First-principles data

PET-MAD-S 1.6+D3(BJ) (machine-learned potential) predicts that Sr3Al2MoO9 [P-3m1] has an elastic constant C44 of 98.86 GPa, a ν (Hill average) of 0.233, a polycrystalline longitudinal sound velocity of 7.661 km/s, a transverse acoustic velocity v_T in polycrystalline form of 4.521 km/s and an elastic Debye temperature θ_D of 666.8 K.
MACE-MPA-0 (machine-learned potential) predicts that NbMo3C2N2 [P-3m1, trigonal] has an elastic constant C44 of 88.70 GPa, a ν (Hill average) of 0.350, a polycrystalline longitudinal sound velocity of 7.752 km/s, a transverse acoustic velocity v_T in polycrystalline form of 3.720 km/s and an elastic Debye temperature θ_D of 567.9 K.
PBEsol predicts that In4B2As3Sb3 [P3m1, trigonal] has an elastic constant C44 of 20.36 GPa, a ν (Hill average) of 0.369, a Vickers hardness predicted by an empirical model of 2.309 GPa, a polycrystalline longitudinal sound velocity of 3.603 km/s, a transverse acoustic velocity v_T in polycrystalline form of 1.641 km/s and an elastic Debye temperature θ_D of 185.6 K.
PET-OMat-S (machine-learned potential) predicts that NbCo3Si4 [R3, rhombohedral] has an elastic constant C44 of 57.37 GPa, a ν (Hill average) of 0.337, a polycrystalline longitudinal sound velocity of 6.222 km/s, a transverse acoustic velocity v_T in polycrystalline form of 3.082 km/s and an elastic Debye temperature θ_D of 442.5 K.
PET-OMat-S (machine-learned potential) predicts that Al2CS [P-4m2] has an elastic constant C44 of 78.72 GPa, a ν (Hill average) of 0.250, a polycrystalline longitudinal sound velocity of 8.741 km/s, a transverse acoustic velocity v_T in polycrystalline form of 5.047 km/s and an elastic Debye temperature θ_D of 669.5 K.
SevenNet-l3i5 (machine-learned potential) predicts that Ca2Y6Ga3Si [I4mm, tetragonal] (remark: doubtful: it relaxed to a cell whose proportions differ from the given one's by over 8%) has an elastic constant C44 of 17.84 GPa, a ν (Hill average) of 0.341, a polycrystalline longitudinal sound velocity of 3.813 km/s, a transverse acoustic velocity v_T in polycrystalline form of 1.873 km/s and an elastic Debye temperature θ_D of 208.8 K.
MACE-MPA-0 (machine-learned potential) gives Fe6BSi2 [P-62m, hexagonal] an elastic constant C44 of 126.0 GPa, a highest Γ-point phonon frequency of the simulation cell of 477.2 cm^-1, a ν (Hill average) of 0.310, a polycrystalline longitudinal sound velocity of 6.468 km/s, a transverse acoustic velocity v_T in polycrystalline form of 3.396 km/s and an elastic Debye temperature θ_D of 517.4 K.
SevenNet-l3i5 (machine-learned potential) gives Nb3Cu2 [I4/mmm, tetragonal] an elastic constant C44 of 45.56 GPa, a ν (Hill average) of 0.391, a polycrystalline longitudinal sound velocity of 5.185 km/s, a transverse acoustic velocity v_T in polycrystalline form of 2.191 km/s and an elastic Debye temperature θ_D of 292.9 K.
PET-OMat-S (machine-learned potential) predicts that LuInSe2 [R-3m] has an elastic constant C44 of 22.39 GPa, a ν (Hill average) of 0.261, a polycrystalline longitudinal sound velocity of 3.208 km/s, a transverse acoustic velocity v_T in polycrystalline form of 1.825 km/s and an elastic Debye temperature θ_D of 199.2 K.
PBEsol predicts that InGaS3 [P63/mmc] has an elastic constant C44 of 37.12 GPa, a ν (Hill average) of 0.347, a polycrystalline longitudinal sound velocity of 5.107 km/s, a transverse acoustic velocity v_T in polycrystalline form of 2.469 km/s and an elastic Debye temperature θ_D of 299.9 K.
PET-OMAD-S (machine-learned potential) predicts that Zn6S3SeTe2 [P3m1] has an elastic constant C44 of 23.95 GPa, a ν (Hill average) of 0.306, a polycrystalline longitudinal sound velocity of 4.411 km/s, a transverse acoustic velocity v_T in polycrystalline form of 2.332 km/s and an elastic Debye temperature θ_D of 274.7 K.
PET-OMAD-S (machine-learned potential) predicts that ordered In0.6Al0.4N [I-4m2, tetragonal] has an elastic constant C44 of 88.11 GPa, a ν (Hill average) of 0.311, a Vickers hardness predicted by an empirical model of 10.16 GPa, a polycrystalline longitudinal sound velocity of 6.484 km/s, a transverse acoustic velocity v_T in polycrystalline form of 3.394 km/s and an elastic Debye temperature θ_D of 476.9 K.
PBEsol gives ScInS2 [R3m, rhombohedral] an elastic constant C44 of 23.03 GPa, a ν (Hill average) of 0.264, a polycrystalline longitudinal sound velocity of 4.598 km/s, a transverse acoustic velocity v_T in polycrystalline form of 2.603 km/s and an elastic Debye temperature θ_D of 309.6 K.
SevenNet-l3i5 (machine-learned potential) gives CdHg6Se5Te2 [R3m, rhombohedral] an elastic constant C44 of 10.55 GPa, a ν (Hill average) of 0.358, a polycrystalline longitudinal sound velocity of 2.780 km/s, a transverse acoustic velocity v_T in polycrystalline form of 1.307 km/s and an elastic Debye temperature θ_D of 137.3 K.
PET-OMAD-S (machine-learned potential) predicts that ordered AlAs0.5Sb0.5 [R3m, rhombohedral] has an elastic constant C44 of 28.33 GPa, a ν (Hill average) of 0.267, a Vickers hardness predicted by an empirical model of 4.721 GPa, a polycrystalline longitudinal sound velocity of 4.951 km/s, a transverse acoustic velocity v_T in polycrystalline form of 2.792 km/s and an elastic Debye temperature θ_D of 312.4 K.
SevenNet-l3i5 (machine-learned potential) predicts that FePdP [P4/nmm] has an elastic constant C44 of 54.78 GPa, a ν (Hill average) of 0.382, a polycrystalline longitudinal sound velocity of 5.909 km/s, a transverse acoustic velocity v_T in polycrystalline form of 2.580 km/s and an elastic Debye temperature θ_D of 373.9 K.
MACE-MPA-0 (machine-learned potential) predicts that La4Cu2O [I4/mmm, tetragonal] has an elastic constant C44 of 19.89 GPa, a ν (Hill average) of 0.321, a polycrystalline longitudinal sound velocity of 3.636 km/s, a transverse acoustic velocity v_T in polycrystalline form of 1.869 km/s and an elastic Debye temperature θ_D of 211.5 K.
PET-OMat-S (machine-learned potential) predicts that CuAl2PS2 [I-4m2, tetragonal] has an elastic constant C44 of 48.59 GPa, a ν (Hill average) of 0.299, a polycrystalline longitudinal sound velocity of 6.570 km/s, a transverse acoustic velocity v_T in polycrystalline form of 3.516 km/s and an elastic Debye temperature θ_D of 435.1 K.
PET-OMat-S (machine-learned potential) gives InAl3As3Sb [P3m1, trigonal] an elastic constant C44 of 25.89 GPa, a ν (Hill average) of 0.269, a Vickers hardness predicted by an empirical model of 4.571 GPa, a polycrystalline longitudinal sound velocity of 4.761 km/s, a transverse acoustic velocity v_T in polycrystalline form of 2.676 km/s and an elastic Debye temperature θ_D of 296.9 K.
HISS gives MgScPtZn [F-43m, cubic] an elastic constant C44 of 70.52 GPa, a ν (Hill average) of 0.308, a polycrystalline longitudinal sound velocity of 4.521 km/s, a transverse acoustic velocity v_T in polycrystalline form of 2.382 km/s and an elastic Debye temperature θ_D of 308.1 K.
PBEsol gives LiHfIrGe [F-43m, cubic] an elastic constant C44 of 109.2 GPa, a ν (Hill average) of 0.303, a polycrystalline longitudinal sound velocity of 4.602 km/s, a transverse acoustic velocity v_T in polycrystalline form of 2.448 km/s and an elastic Debye temperature θ_D of 331.5 K.
PBEsol predicts that CaMgZnAl [F-43m] has an elastic constant C44 of 45.31 GPa, a ν (Hill average) of 0.244, a polycrystalline longitudinal sound velocity of 5.159 km/s, a transverse acoustic velocity v_T in polycrystalline form of 3.000 km/s and an elastic Debye temperature θ_D of 361.6 K.
PET-MAD-S 1.6+D3(BJ) (machine-learned potential) gives Ba2PtSe [R-3m, rhombohedral] an elastic constant C44 of 31.32 GPa, a ν (Hill average) of 0.264, a polycrystalline longitudinal sound velocity of 3.276 km/s, a transverse acoustic velocity v_T in polycrystalline form of 1.856 km/s and an elastic Debye temperature θ_D of 189.9 K.
SevenNet-l3i5 (machine-learned potential) predicts that Pb4SSe2Te [R3m, rhombohedral] has an elastic constant C44 of 32.86 GPa, a ν (Hill average) of 0.291, a polycrystalline longitudinal sound velocity of 3.064 km/s, a transverse acoustic velocity v_T in polycrystalline form of 1.662 km/s and an elastic Debye temperature θ_D of 176.6 K.
PET-OMAD-S (machine-learned potential) gives Pd3In2S2 [R-3m, rhombohedral] an elastic constant C44 of 32.00 GPa, a ν (Hill average) of 0.327, a polycrystalline longitudinal sound velocity of 3.932 km/s, a transverse acoustic velocity v_T in polycrystalline form of 1.992 km/s and an elastic Debye temperature θ_D of 252.0 K.
SevenNet-0 (machine-learned potential) gives TaNi4Al5 [P4/mmm, tetragonal] an elastic constant C44 of 60.46 GPa, a ν (Hill average) of 0.414, a polycrystalline longitudinal sound velocity of 5.638 km/s, a transverse acoustic velocity v_T in polycrystalline form of 2.164 km/s and an elastic Debye temperature θ_D of 310.9 K.
MACE-MPA-0 (machine-learned potential) predicts that Zr2Ti3Ir [R-3m, rhombohedral] has an elastic constant C44 of 49.74 GPa, a ν (Hill average) of 0.327, a polycrystalline longitudinal sound velocity of 5.090 km/s, a transverse acoustic velocity v_T in polycrystalline form of 2.579 km/s and an elastic Debye temperature θ_D of 325.9 K.
MACE-MPA-0+D3(BJ) (machine-learned potential) predicts that InBPSb [R3m, rhombohedral] has an elastic constant C44 of 21.82 GPa, a ν (Hill average) of 0.326, a Vickers hardness predicted by an empirical model of 4.394 GPa, a polycrystalline longitudinal sound velocity of 4.591 km/s, a transverse acoustic velocity v_T in polycrystalline form of 2.331 km/s and an elastic Debye temperature θ_D of 279.4 K.
SevenNet-l3i5 (machine-learned potential) gives TiVC [I41md] (remark: doubtful: it relaxed to a cell whose proportions differ from the given one's by over 8%) an elastic constant C44 of 83.38 GPa, a ν (Hill average) of 0.340, a polycrystalline longitudinal sound velocity of 7.293 km/s, a transverse acoustic velocity v_T in polycrystalline form of 3.593 km/s and an elastic Debye temperature θ_D of 521.8 K.
PET-OMat-S (machine-learned potential) predicts that Nb2AuC [P63/mmc, hexagonal] has an elastic constant C44 of 64.01 GPa, a ν (Hill average) of 0.331, a polycrystalline longitudinal sound velocity of 4.963 km/s, a transverse acoustic velocity v_T in polycrystalline form of 2.496 km/s and an elastic Debye temperature θ_D of 335.8 K.
HSE06 gives Ra2ZnWO6 [Fm-3m, cubic] an elastic constant C44 of 90.46 GPa, a ν (Hill average) of 0.339, a polycrystalline longitudinal sound velocity of 4.538 km/s, a transverse acoustic velocity v_T in polycrystalline form of 2.239 km/s and an elastic Debye temperature θ_D of 310.8 K.
PET-OMat-S (machine-learned potential) predicts that Cu2ScAlSe4 [I-42m] has an elastic constant C44 of 22.03 GPa and a ν (Hill average) of 0.373.